r2SCAN run on Ni6CaSi4 [P-6m2, no. 187] finished: stiffness coefficient c11 = 261 GPa, stiffness coefficient c12 = 131 GPa, stiffness coefficient c13 = 127 GPa, stiffness coefficient c33 = 254 GPa, stiffness coefficient c44 = 84.3 GPa
r2SCAN run on Ga2In2MgSr [P-3m1, no. 164] finished: NN In–Ga separation = 2.78 Å, NN Mg–In separation = 3.15 Å, NN Sr–Ga separation = 3.49 Å